Computed values

interstitial H near the interface of Al2O3 on As-terminated GaAs(001) (1.0 Å into the GaAs from interface 2, the lower As-terminated (001) face of GaAs against Al2O3, bonded to 1 As at charge +1, bonded to 1 As at charge -1) was studied in hybrid DFT (HSE06) (remark: one site in one model; one charge is only metastable; this method missed its lab check), where its E(+1/0) − E_V, with E_V of GaAs equals 1.45 eV, its trap depth below the GaAs conduction band edge, +1/0 transition equals -0.20 eV, its Fermi level above the amorphous Al2O3 VBM at which charge states +1 and 0 have equal formation energy equals 5.10 eV and its (+1/0) charge transition level below the CBM of amorphous Al2O3 equals 0.34 eV.
Within TASK, a vacant arsenic site near the boundary between the HfO2 overlayer and gallium-terminated GaAs(001) (distance into GaAs from interface 1 of 1.8 Å, interface 1 being the upper (001) face of GaAs with cation termination, against HfO2, neighbours 4 Ga) (remark: one site in one model; a metastable level in HSE06; the same calculation in HSE06 missed its lab check) is found to have an E(+3/+2) − E_V, with E_V of GaAs of 0.07 eV.